Calculated properties

r2SCAN run on Ba2MoO5 (barium molybdenum oxide) (I4cm) finished: shear modulus = 23 GPa, elastic modulus = 60 GPa